[r²SCAN] amorphous In-Ga-Zn oxide (In:Ga:Zn = 2:1:1), O atom (bonded to 2 In and 2 Zn; 3.79 Å from the defect) at an O vacancy holding one H (charge -1; as H on metal; the missing O was bonded to 2 In and 1 Ga; nearest metals Ga at 1.5 Å, In at 1.7 Å, In at 2.3 Å, Ga at 3.8 Å and In at 3.9 Å) (remark: not checked against measurements; a learned potential made the glass; metals trap two of the electrons, and in HSE06 such forms are almost never as stable as charge +1; without the cell's charged background, about 0.2 eV higher per unit of positive charge; with the core hole its sign may differ): O 1s binding energy shift without final-state effects, relative to the O average in the defect-free film = -0.30 eV, defect-induced initial-state shift in the O 1s binding energy of the same atom = 0.04 eV
[r²SCAN] amorphous In-Ga-Zn oxide (In:Ga:Zn = 1:3:2), O atom (bonded to 1 In and 2 Ga; 3.91 Å from the defect) at interstitial H (charge +1; as a hydroxyl; nearest metals Ga at 2.4 Å, Zn at 2.6 Å, In at 2.6 Å, Ga at 2.7 Å and Zn at 2.9 Å) (remark: not checked against measurements; a learned potential made the glass; without the cell's charged background, about 0.2 eV higher per unit of positive charge; with the core hole its sign may differ): O 1s binding energy shift without final-state effects, relative to the O average in the defect-free film = 0.32 eV, defect-induced initial-state shift in the O 1s binding energy of the same atom = 0.05 eV
[r²SCAN] a-InZnO (In:Zn = 1:3), O atom (bonded to 1 In and 3 Zn; 2.70 Å from the defect) at interstitial H (charge -1; as a hydroxyl; nearest metals Zn at 2.4 Å, Zn at 2.5 Å, Zn at 2.6 Å, Zn at 2.6 Å and Zn at 2.7 Å) (remark: not checked against measurements; a learned potential made the glass; it may ionize in a larger cell; metals trap two of the electrons, and in HSE06 such forms are almost never as stable as charge +1; without the cell's charged background, about 0.2 eV higher per unit of positive charge; with the core hole its sign may differ): O 1s binding energy shift without final-state effects, relative to the O average in the defect-free film = 0.23 eV, defect-induced initial-state shift in the O 1s binding energy of the same atom = -0.35 eV
[r²SCAN] amorphous mixed oxide of indium, gallium and zinc in the atomic proportions 4:2:3, O atom (bonded to 1 Ga and 2 Zn; 3.97 Å from the defect) at interstitial H (charge -1; as H on metal; nearest metals Zn at 1.8 Å, In at 1.9 Å, Zn at 3.0 Å, Zn at 3.1 Å and In at 3.2 Å) (remark: not checked against measurements; a learned potential made the glass; usually not the lowest form at this charge; without the cell's charged background, about 0.2 eV higher per unit of positive charge; with the core hole its sign may differ): O 1s binding energy shift without final-state effects, relative to the O average in the defect-free film = -0.43 eV, defect-induced initial-state shift in the O 1s binding energy of the same atom = -0.15 eV
[r²SCAN] amorphous mixed oxide of indium, gallium and zinc in the atomic proportions 1:3:6, O atom (bonded to 1 In, 2 Ga and 1 Zn; 2.99 Å from the defect) at an O vacancy holding one H (charge -1; as H on metal; the missing O was bonded to 1 Ga and 2 Zn; nearest metals Ga at 1.5 Å, Zn at 1.7 Å, Zn at 1.8 Å, Zn at 2.7 Å and Ga at 3.3 Å) (remark: not checked against measurements; a learned potential made the glass; metals trap two of the electrons, and in HSE06 such forms are almost never as stable as charge +1; without the cell's charged background, about 0.2 eV higher per unit of positive charge; with the core hole its sign may differ): O 1s binding energy shift without final-state effects, relative to the O average in the defect-free film = 0.14 eV, defect-induced initial-state shift in the O 1s binding energy of the same atom = -0.17 eV
[r²SCAN] amorphous InGaZnO4, O atom (bonded to 2 In, 1 Ga and 1 Zn; 2.78 Å from the defect) at interstitial H (charge +1; as a hydroxyl; nearest metals Ga at 2.6 Å, In at 2.6 Å, Zn at 2.6 Å, Zn at 2.9 Å and Ga at 3.2 Å) (remark: not checked against measurements; a learned potential made the glass; includes a lasting rearrangement of the glass; without the cell's charged background, about 0.2 eV higher per unit of positive charge; with the core hole its sign may differ): O 1s binding energy shift without final-state effects, relative to the O average in the defect-free film = -0.44 eV, defect-induced initial-state shift in the O 1s binding energy of the same atom = -0.59 eV
[r²SCAN] amorphous mixed oxide of indium, gallium and zinc in the atomic proportions 3:1:2, O atom (bonded to 4 In; 3.24 Å from the defect) at an O vacancy holding two H (charge 0; as two H on metals; the missing O was bonded to 2 In, 1 Ga and 1 Zn; nearest metals In at 2.1 Å, In at 2.1 Å, Ga at 2.3 Å, Zn at 2.8 Å and Ga at 3.3 Å) (remark: not checked against measurements; a learned potential made the glass; includes a lasting rearrangement of the glass; with the core hole its sign may differ): O 1s binding energy shift without final-state effects, relative to the O average in the defect-free film = 0.12 eV, defect-induced initial-state shift in the O 1s binding energy of the same atom = 0.02 eV
[r²SCAN] am-In2O3, O atom (bonded to 3 In; 2.94 Å from the defect) at interstitial H (charge -1; as H on metal; nearest metals In at 1.7 Å, In at 2.0 Å, In at 3.0 Å, In at 3.1 Å and In at 3.1 Å) (remark: not checked against measurements; a learned potential made the glass; usually not the lowest form at this charge; includes a lasting rearrangement of the glass; without the cell's charged background, about 0.2 eV higher per unit of positive charge; with the core hole its sign may differ): O 1s binding energy shift without final-state effects, relative to the O average in the defect-free film = -0.02 eV, defect-induced initial-state shift in the O 1s binding energy of the same atom = 0.01 eV
[r²SCAN] a-InGaO (In:Ga = 1:2), O atom (bonded to 3 Ga; 2.46 Å from the defect) at an O vacancy (charge 0; the missing O was bonded to 2 In and 2 Ga; nearest metals Ga at 1.8 Å, In at 1.8 Å, Ga at 2.2 Å, In at 2.8 Å and Ga at 3.5 Å) (remark: not checked against measurements; a learned potential made the glass; includes a lasting rearrangement of the glass; with the core hole its sign may differ): O 1s binding energy shift without final-state effects, relative to the O average in the defect-free film = -0.03 eV, defect-induced initial-state shift in the O 1s binding energy of the same atom = -0.29 eV
[r²SCAN] amorphous In-Ga-Zn oxide (In:Ga:Zn = 10:1:1), O atom (bonded to 4 In; 3.31 Å from the defect) at interstitial H (charge -1; as a hydroxyl; nearest metals In at 2.6 Å, In at 2.6 Å, In at 2.8 Å, In at 2.9 Å and In at 3.0 Å) (remark: not checked against measurements; a learned potential made the glass; it may ionize in a larger cell; metals trap two of the electrons, and in HSE06 such forms are almost never as stable as charge +1; includes a lasting rearrangement of the glass; without the cell's charged background, about 0.2 eV higher per unit of positive charge; with the core hole its sign may differ): O 1s binding energy shift without final-state effects, relative to the O average in the defect-free film = -0.13 eV, defect-induced initial-state shift in the O 1s binding energy of the same atom = -0.18 eV
[r²SCAN] amorphous In-Ga-Zn oxide (In:Ga:Zn = 3:2:1), O atom (bonded to 2 Ga and 2 Zn; 3.97 Å from the defect) at an O vacancy (charge +2; the missing O was bonded to 4 In; nearest metals In at 2.4 Å, In at 2.6 Å, In at 2.6 Å, In at 2.7 Å and Ga at 3.8 Å) (remark: not checked against measurements; a learned potential made the glass; without the cell's charged background, about 0.2 eV higher per unit of positive charge; with the core hole its sign may differ): O 1s binding energy shift without final-state effects, relative to the O average in the defect-free film = 0.49 eV, defect-induced initial-state shift in the O 1s binding energy of the same atom = 0.06 eV
[r²SCAN] amorphous mixed oxide of indium, gallium and zinc in the atomic proportions 1:1:2, O atom (bonded to 1 Ga and 3 Zn; 2.61 Å from the defect) at interstitial H (charge -1; as H on metal; nearest metals Ga at 1.6 Å, Zn at 1.9 Å, Zn at 2.3 Å, In at 3.0 Å and Zn at 3.2 Å) (remark: not checked against measurements; a learned potential made the glass; usually not the lowest form at this charge; includes a lasting rearrangement of the glass; without the cell's charged background, about 0.2 eV higher per unit of positive charge; with the core hole its sign may differ): O 1s binding energy shift without final-state effects, relative to the O average in the defect-free film = 0.12 eV, defect-induced initial-state shift in the O 1s binding energy of the same atom = 0.06 eV
[r²SCAN] amorphous mixed oxide of indium, gallium and zinc in the atomic proportions 3:1:1, O atom (bonded to 2 In and 1 Ga; to 2 In and 2 Ga without the defect; 3.57 Å from the defect) at interstitial H (charge +1; as a hydroxyl; nearest metals In at 2.5 Å, In at 2.8 Å, In at 2.9 Å, In at 3.1 Å and In at 3.1 Å) (remark: not checked against measurements; a learned potential made the glass; without the cell's charged background, about 0.2 eV higher per unit of positive charge; with the core hole its sign may differ): O 1s binding energy shift without final-state effects, relative to the O average in the defect-free film = -0.26 eV, defect-induced initial-state shift in the O 1s binding energy of the same atom = -0.22 eV
[r²SCAN] amorphous mixed oxide of indium, gallium and zinc in the atomic proportions 1:1:4, O atom (bonded to 1 Ga and 3 Zn; 3.08 Å from the defect) at an O vacancy holding two H (charge +2; as one H on metal and a hydroxyl; the missing O was bonded to 1 Ga and 2 Zn; nearest metals Ga at 1.8 Å, Zn at 1.9 Å, Zn at 2.9 Å, Ga at 3.3 Å and Zn at 3.4 Å) (remark: not checked against measurements; a learned potential made the glass; without the cell's charged background, about 0.2 eV higher per unit of positive charge; with the core hole its sign may differ): O 1s binding energy shift without final-state effects, relative to the O average in the defect-free film = 0.42 eV, defect-induced initial-state shift in the O 1s binding energy of the same atom = 0.16 eV
[r²SCAN] a-InZnO (In:Zn = 1:2), O atom (bonded to 1 In and 3 Zn; 3.15 Å from the defect) at interstitial H (charge -1; as H on metal; nearest metals Zn at 1.6 Å, In at 1.9 Å, Zn at 2.7 Å, Zn at 2.8 Å and Zn at 2.8 Å) (remark: not checked against measurements; a learned potential made the glass; the structure isn't a minimum in HSE06; usually not the lowest form at this charge; without the cell's charged background, about 0.2 eV higher per unit of positive charge; with the core hole its sign may differ): O 1s binding energy shift without final-state effects, relative to the O average in the defect-free film = 0.37 eV, defect-induced initial-state shift in the O 1s binding energy of the same atom = -0.17 eV
[r²SCAN] amorphous mixed oxide of indium, gallium and zinc in the atomic proportions 1:2:1, O atom (bonded to 1 In, 2 Ga and 1 Zn; 3.33 Å from the defect) at an O vacancy (charge 0; the missing O was bonded to 1 In and 2 Ga; nearest metals In at 1.6 Å, Ga at 1.7 Å, Ga at 2.9 Å, In at 3.1 Å and Zn at 3.4 Å) (remark: not checked against measurements; a learned potential made the glass; includes a lasting rearrangement of the glass; with the core hole its sign may differ): O 1s binding energy shift without final-state effects, relative to the O average in the defect-free film = -0.56 eV, defect-induced initial-state shift in the O 1s binding energy of the same atom = -0.51 eV